Computed values

1. model SiOCH: methylated a-SiO2, 2.8 Si-CH3 nm⁻², 1.4 OH nm⁻², reaction O-H* + Mn(iPr-amd)2 → O-Mn(iPr-amd)* + HiPr-amd (Mn(iPr-amd)2 = bis(N,N'-diisopropylacetamidinato)manganese) at a full inhibitor layer of (dimethylamino)trimethylsilane (bound by SiMe3(NMe2) + H* → SiC3H9* + C2H7N; 0.7 per nm²), at a gas pressure of 10 Pa, in a 1.45 nm² simulation cell: transition-state theory on ωB97M-V//r²SCAN+rVV10 (remark: not checked against measurements; from a constrained structure, not a true saddle; one patch of a glass that a learned potential made; the product can fall back, so it assumes a further step that takes 1 s; the slab may have a lower form; with estimated vibrations) common logarithm of the net per-site reaction rate in s⁻¹ at 150 °C, competition from other reactions ignored 2.1, common logarithm of the net per-site reaction rate in s⁻¹ at 250 °C, competition from other reactions ignored 0.3, common logarithm of the net per-site reaction rate in s⁻¹ at 350 °C, competition from other reactions ignored -0.4
2. OH-terminated a-TiO2 (4.1 groups/nm²) following O–H* + Mo[N(CH3)2]4(g) → O–Mo[N(CH3)2]3* + HN(CH3)2(g), reaction Mo(NMe2)3* + H2 → MoH(NMe2)2* + HNMe2, at a gas pressure of 10 Pa, in a 1.46 nm² simulation cell: transition-state theory on rev-vdW-DF2//r²SCAN+rVV10 (remark: not checked against measurements; its electronic state is in doubt; one patch of a glass that a learned potential made; the precursor's own reaction is doubtful) E_a,des of the gaseous product at 250 °C (Arrhenius) 1.38 eV, log10 of the desorption rate constant of the gaseous product in s⁻¹ at 250 °C 4.1
3. clean (100) surface of TiN, reaction Ru(EtCp)(NC4H4) → Ru(NC4H4)* + EtCp* (Ru(EtCp)(NC4H4) = (ethylcyclopentadienyl)(pyrrolyl)ruthenium), at a gas pressure of 10 Pa, in a 1.16 nm² simulation cell: transition-state theory on rev-vdW-DF2//r²SCAN+rVV10 (remark: this method missed its lab check on sticking probabilities; a lower, reacted state exists; crowded by its periodic images; the product can fall back, so it assumes a further step that takes 1 s; with estimated vibrations) common logarithm of the net per-site reaction rate in s⁻¹ at 150 °C, competition from other reactions ignored -15.8, common logarithm of the net per-site reaction rate in s⁻¹ at 250 °C, competition from other reactions ignored -10.2, common logarithm of the net per-site reaction rate in s⁻¹ at 350 °C, competition from other reactions ignored -7.5, common logarithm of the net per-site reaction rate in s⁻¹ at 450 °C, competition from other reactions ignored -6.4
4. pristine Cu(100), reaction Ru(EtCp)2 → C14H17Ru* + H* (by C-H scission; Ru(EtCp)2 = bis(ethylcyclopentadienyl)ruthenium), at a gas pressure of 10 Pa, in a 1.01 nm² simulation cell: transition-state theory on rev-vdW-DF2//r²SCAN+rVV10 (remark: this method missed its lab check on sticking probabilities; assumes that the H is carried off; crowded by its periodic images) common logarithm of the net per-site reaction rate in s⁻¹ at 150 °C, competition from other reactions ignored -2.5, common logarithm of the net per-site reaction rate in s⁻¹ at 250 °C, competition from other reactions ignored -2.2, common logarithm of the net per-site reaction rate in s⁻¹ at 350 °C, competition from other reactions ignored -1.9, common logarithm of the net per-site reaction rate in s⁻¹ at 450 °C, competition from other reactions ignored -1.7
5. amorphous Ta2O5 with 4.7 OH per nm², carrying the product of O-H* + Mo(NMe2)4 → O-Mo(NMe2)3* + HNMe2 (with further changes of bonds), reaction Mo(NMe2)2(NMe2·H)* + H2 → MoH(NMe2)(NMe2·H)* + HNMe2, 1.27 nm² cell: optB88-vdW//r²SCAN+rVV10 (remark: not checked against measurements; one patch of a glass that a learned potential made; the precursor's own reaction is doubtful; the slab has a lower form) activation barrier from the adsorbed state 1.05 eV, apparent barrier (transition state vs. separated reactants) 0.87 eV, ΔE_r for forming the adsorbed products from the non-interacting reactants 0.00 eV, reaction energy between isolated reactants and isolated products 0.85 eV, energy required to desorb the gaseous product 0.84 eV
6. Mo(110), with half a layer of O in threefold hollows (2×1), bis(ethylcyclopentadienyl)ruthenium adsorbed on a full inhibitor layer of aniline (bound by aniline → C6H6N* + ½ H2; 3.9 per nm²), less one molecule per cell,, 1.82 nm² cell: optB88-vdW//r²SCAN+rVV10 (remark: not checked against measurements) E_ads of the molecule (negative = bound) -0.97 eV
7. pristine W(110), isopropoxodimethylaluminium adsorbed on a full inhibitor layer of aniline (bound by aniline → C6H6N* + ½ H2; 2.7 per nm²), 1.48 nm² of surface per supercell: rev-vdW-DF2//r²SCAN+rVV10 (remark: not checked against measurements) E_ads of the molecule (negative = bound) -1.06 eV
8. amorphous HfO2 with 6.7 OH per nm², reaction C6H6O3P* + H* → C6H6 + HO3P* at a full inhibitor layer of phenylphosphonic acid (bound by PhPO3H2 + OH* → PC6H5O3* + H* + H2O; 3.3 per nm²), 1.19 nm² cell: optB88-vdW//r²SCAN+rVV10 (remark: r2SCAN+rVV10 missed its lab check on layers' densities and losses; one patch of a glass that a learned potential made; other bonds change too) ΔE_rxn (adsorbed products) 1.82 eV, energy change of reaction, with the gaseous product released from the surface 2.52 eV, energy required to desorb the gaseous product 0.70 eV
9. pristine Pt(111), reaction HfCp(NMe2)3 → Hf(NMe2)3* + C5H5* (HfCp(NMe2)3 = (cyclopentadienyl)tris(dimethylamido)hafnium), 1.07 nm² of surface per supercell: r²SCAN+rVV10 (remark: this method missed its lab check on barriers; a lower path may exist; crowded by its periodic images; its electronic state is in doubt) activation barrier from the adsorbed state 1.30 eV, apparent barrier (transition state vs. separated reactants) -2.04 eV
10. wurtzite CoO(0001) with 5.7 bridging OH per nm² (a model of cobalt's native oxide), reaction [C4H9S]* + MoO2Cl2 → Cl* + [C4H9S]MoO2Cl at a full inhibitor layer of butanethiol (bound by BuSH + OH* → C4H9S* + H2O; 5.7 per nm²), less one molecule per cell,, 1.40 nm² cell, gas at 10 Pa: transition-state theory on optB88-vdW//r²SCAN+rVV10 (remark: not checked against measurements; from a constrained structure, not a true saddle; its electronic state is in doubt; other bonds change too; the separated products may be too high; the top may be a constrained point on the way into the layer; this method nearly closes the oxide's gap; with estimated vibrations) common logarithm of the net per-site reaction rate in s⁻¹ at 250 °C, competition from other reactions ignored -5.1, common logarithm of the net per-site reaction rate in s⁻¹ at 400 °C, competition from other reactions ignored -4.1, common logarithm of the net per-site reaction rate in s⁻¹ at 550 °C, competition from other reactions ignored -3.4
11. pristine Ru(0001), reaction [C6H17N2Si]* + Ru(acac)3 → acac* + [C6H17N2Si]Ru(acac)2* (Ru(acac)3 = tris(acetylacetonato)ruthenium) at a full inhibitor layer of bis(dimethylamino)dimethylsilane (bound by SiMe2(NMe2)2 → SiC6H17N2* + ½ H2; 1.9 per nm²), 1.57 nm² of surface per supercell: optB88-vdW//r²SCAN+rVV10 (remark: not checked against measurements; from a constrained structure, not a true saddle) apparent barrier (transition state vs. separated reactants) 2.16 eV, activation barrier from the adsorbed state 3.59 eV
12. AlN(0001), with NH2 on three in four of the top Al atoms and NH3 on the rest, carrying the product of Mo(MeCp)(CO)2(NO) → Mo(MeCp)(CO)(NO)* + CO, reaction Mo(MeCp)(CO)(NO)* + H2 → Mo(MeCp)(CO)(NO)(H2) (which leaves the surface), 1.00 nm² cell, gas at 10 Pa: transition-state theory on HSE06-D3(BJ)//r²SCAN+rVV10 (remark: not checked against measurements; the polar slab has an unscreened field) common logarithm of the net per-site reaction rate in s⁻¹ at 150 °C, competition from other reactions ignored -6.4, common logarithm of the net per-site reaction rate in s⁻¹ at 250 °C, competition from other reactions ignored -4.4, common logarithm of the net per-site reaction rate in s⁻¹ at 350 °C, competition from other reactions ignored -3.1, common logarithm of the net per-site reaction rate in s⁻¹ at 450 °C, competition from other reactions ignored -2.2
13. a-MoO3 surface (4.1 OH nm⁻²) representing the native oxide of molybdenum, reaction Ru(tmm)(CO)3 → Ru(tmm)(CO)2* + CO (Ru(tmm)(CO)3 = tricarbonyl(trimethylenemethane)ruthenium) at a full inhibitor layer of butylphosphonic acid (bound by BuPO3H2 + OH* → PC4H10O3* + H2O; 3.4 per nm²), less one molecule per cell,, at a gas pressure of 10 Pa, in a 1.46 nm² simulation cell: transition-state theory on optB88-vdW//r²SCAN+rVV10 (remark: not checked against measurements; a structure isn't fully relaxed; from a constrained structure, not a true saddle; one patch of a glass that a learned potential made; the reference layer relaxed to a lower form; with estimated vibrations) log10(k/s⁻¹) from the adsorbed state at 250 °C -7.4
14. amorphous Al2O3 surface bearing 7.2 OH groups per nm², reaction O-H* + MoCl5 → O-MoCl4* + HCl at a full inhibitor layer of trimethoxy(phenyl)silane (bound by SiPh(OMe)3 + H* → SiC8H11O2* + CH4O; 1.8 per nm²), less one molecule per cell,, 1.11 nm² of surface per supercell: HSE06-D3(BJ)//r²SCAN+rVV10 (remark: not checked against measurements; one patch of a glass that a learned potential made; the slab has a lower form) apparent barrier (transition state vs. separated reactants) -1.17 eV, activation barrier from the adsorbed state 0.63 eV, ΔE_TS, inhibited minus uninhibited surface, each at its best site 0.27 eV, ΔE_r for forming the adsorbed products from the non-interacting reactants -2.18 eV, reaction energy between isolated reactants and isolated products -1.86 eV
15. bare Co(0001), reaction Ru(EtCp)2 → C14H17Ru* + H* (by C-H scission; Ru(EtCp)2 = bis(ethylcyclopentadienyl)ruthenium) at a full inhibitor layer of trimethoxy(propyl)silane (bound by Si(nPr)(OMe)3 → SiC6H15O3* + ½ H2; 1.4 per nm²), less one molecule per cell,, 1.47 nm² cell: r²SCAN+rVV10 (remark: not checked against measurements) ΔE_r for forming the adsorbed products from the non-interacting reactants -0.86 eV
16. (0001) face of 4H-SiC with a single hydrogen atom on every outermost silicon, reaction Si-H* + MoF6 → Si-MoF5* + HF, at a gas pressure of 10 Pa, in a 0.98 nm² simulation cell: transition-state theory on HSE06-D3(BJ)//r²SCAN+rVV10 (remark: r2SCAN+rVV10 missed its lab check on sticking probabilities; an electron probably moves on adsorption; its electronic state is in doubt; on the hexagonally stacked one of this polytype's two terraces; with estimated vibrations) log10(k/s⁻¹) from the adsorbed state at 250 °C -9.8
17. W native oxide, modeled as a-WO3 with 4.1 OH/nm², HfCl4 adsorbed on a full inhibitor layer of butylphosphonic acid (bound by BuPO3H2 + OH* → PC4H10O3* + H2O; 1.4 per nm²), 1.46 nm² of surface per supercell: transition-state theory on ωB97M-V//r²SCAN+rVV10 (remark: not checked against measurements; one patch of a glass that a learned potential made; the adsorbed precursor has a lower state, perhaps behind a barrier; with estimated vibrations) Arrhenius parameter E_a of molecular desorption at 250 °C 1.18 eV, log10(k_des/s⁻¹) for molecular desorption at 150 °C 3.3, log10(k_des/s⁻¹) for molecular desorption at 250 °C 6.0, log10(k_des/s⁻¹) for molecular desorption at 350 °C 7.9
18. amorphous Si3N4 with surface densities of 4.3 NH2 and 4.3 NH per nm², bis(cyclopentadienyl)dihydridomolybdenum adsorbed on a full inhibitor layer of acetic acid (bound by AcOH + NH2* → C2H3O2* + NH3; 4.3 per nm²), less one molecule per cell,, 1.16 nm² of surface per supercell: transition-state theory on rev-vdW-DF2//r²SCAN+rVV10 (remark: not checked against measurements; one patch of a glass that a learned potential made; the slab has a lower form; with estimated vibrations) Arrhenius parameter E_a of molecular desorption at 250 °C 0.65 eV, log10(k_des/s⁻¹) for molecular desorption at 150 °C 9.3, log10(k_des/s⁻¹) for molecular desorption at 250 °C 10.8, log10(k_des/s⁻¹) for molecular desorption at 350 °C 11.8
19. Cu2O(100) with 5.6 bridging OH per nm² (a model of copper's native oxide), reaction O-[C4H12NSi]* + HfCl4 → O-HfCl3* + [C4H12NSi]Cl at a full inhibitor layer of bis(dimethylamino)dimethylsilane (bound by SiMe2(NMe2)2 + H* → SiC4H12N* + C2H7N; 1.4 per nm²), less one molecule per cell,, 1.43 nm² cell, gas at 10 Pa: transition-state theory on rev-vdW-DF2//r²SCAN+rVV10 (remark: not checked against measurements; with estimated vibrations) common logarithm of the net per-site reaction rate in s⁻¹ at 150 °C, competition from other reactions ignored -10.3, common logarithm of the net per-site reaction rate in s⁻¹ at 250 °C, competition from other reactions ignored -6.0
20. Si0.5Ge0.5(100)(2×1) at 1 ML H coverage (one H on each dimer atom), reaction Si-H* + HfCp(NMe2)3 → Si-Hf(C5H5)(NMe2)2* + HNMe2 (HfCp(NMe2)3 = (cyclopentadienyl)tris(dimethylamido)hafnium), 1.22 nm² of surface per supercell: HSE06-D3(BJ)//r²SCAN+rVV10 (remark: r2SCAN+rVV10 missed its lab check on barriers; one random arrangement of the alloy) activation barrier from the adsorbed state 0.54 eV, apparent barrier (transition state vs. separated reactants) -0.29 eV
21. hydroxylated monoclinic ZrO2(-111), with 4.5 bridging OH per nm², carrying the product of O-H* + Ru(dmpd)2 → O-Ru(dmpd)* + Hdmpd, reaction Ru(dmpd)* + H2 → RuH(dmpd)* + H* (with that H on an atom that held the fragment), 1.33 nm² cell, gas at 10 Pa: transition-state theory on rev-vdW-DF2//r²SCAN+rVV10 (remark: not checked against measurements; the precursor's own reaction is doubtful) log k_b (base 10, backward reaction, s⁻¹) at 250 °C 7.1
22. pristine Ir(111), reaction HfCl4 → HfCl3* + Cl* at a full inhibitor layer of (dimethylamino)trimethylsilane (bound by SiMe3(NMe2) → SiC5H14N* + ½ H2; 1.9 per nm²), 1.59 nm² of surface per supercell: r²SCAN+rVV10 (remark: the inhibitors move aside, over an unknown barrier) d(Hf–Cl) of the reacting pair at the TS 3.39 Å
23. Si(100)-(2×1) with two H per dimer, one on each dimer atom, reaction Hf(OiPr)4 → HfC12H28O4(H)* (in which the surface's Si-H bond parts, with what it took from the surface in brackets; Hf(OiPr)4 = tetraisopropoxohafnium), at a gas pressure of 10 Pa, in a 2.36 nm² simulation cell: transition-state theory on ωB97M-V//r²SCAN+rVV10 (remark: r2SCAN+rVV10 missed its lab check on sticking probabilities; with estimated vibrations) log10(k/s⁻¹) from the adsorbed state at 250 °C 2.3
24. bare β-Mo2N(001), HfCl4 adsorbed, at a gas pressure of 10 Pa, in a 1.44 nm² simulation cell: transition-state theory on r²SCAN+rVV10 (remark: not checked against measurements; r2SCAN+rVV10's magnetism here may be an artefact; the slab has a lower form) log10 of the equilibrium fractional coverage by the intact molecule at 250 °C, ignoring reactions 0.0
25. bare cubic TaN(100), distorted, reaction Ta(NMe2)5 → Ta(NMe2)4* + NMe2* (Ta(NMe2)5 = pentakis(dimethylamido)tantalum) at a full inhibitor layer of aniline (bound by aniline → C6H6N* + ½ H2; 3.9 per nm²), 1.54 nm² cell: r²SCAN+rVV10 (remark: not checked against measurements; a structure isn't fully relaxed; from a constrained structure, not a true saddle; its electronic state is in doubt; the ideal slab's distortion is peculiar to this cell) apparent barrier (transition state vs. separated reactants) 5.88 eV, activation barrier from the adsorbed state 6.60 eV, ΔE_TS, inhibited minus uninhibited surface, each at its best site 8.61 eV